Calculated properties

Compound, Symmetry, Case, Theory, Calculated band gap [eV]
Bi₂O₂Te, I4/mmm, +1% [110] uniaxial strain, HSE, 0.32